DFT results

| Crystal | Space group | Functional | Calculated band gap [eV] |
|---|---|---|---|
| magnesium carbodiimide | I-42d | N12 | 4.4 |